* [MoO2(C4H3O6)(OH)(H2O)]²⁻(aq), octahedral, singlet, ligand bound by 1 alcohol O and 1 carboxyl O, protonated at alcohol O; ligand, in any protonation state: L-tartrate: B3LYP-D4/C-PCM with 12 explicit outer waters mean bond length from Mo to the ligand's alcohol O 1.938 Å, mean molybdenum–carboxyl oxygen bond length 2.163 Å, mean Mo–oxo bond distance 1.732 Å, average Mo–O distance to the hydroxo ligands 1.907 Å, mean bond length ⟨Mo–Ow⟩ 2.399 Å, number of hydrogen bonds donated to outer-sphere water molecules 2
* [MoO3(C2H5O2)]⁻(aq), trigonal bipyramidal, singlet, ligand bound by 1 alcohol O and 1 alcohol OH, protonated at coordinated alcohol O; ligand, in any protonation state: ethylene glycol: B3LYP-D4/C-PCM with 12 explicit outer waters mean bond length from Mo to the ligand's alcohol O 1.932 Å, mean bond length from Mo to the ligand's alcohol OH 2.558 Å, mean Mo–oxo bond distance 1.744 Å, number of hydrogen bonds donated to outer-sphere water molecules 1, no. of H-bonds accepted from outer H₂O 7